First-principles data

NiAl (CsCl prototype), Σ3 (112)[1-10] symmetric tilt grain boundary, Mg on Al site, replacing aluminum 3.6 Å from the grain-boundary plane, one solute atom for every 0.80 nm² by r2SCAN (remark: not checked against measurements) -> solute binding energy relative to a substitutional site in bulk NiAl, negative if bound 0.01 eV